First-principles data

Ta₄N₅ (I4/m), neutral V_Ta, removed Ta referred to the pure element | RPBE on rescaled r2SCAN geometries (remark: not checked against measurements) | E_form 1.86 eV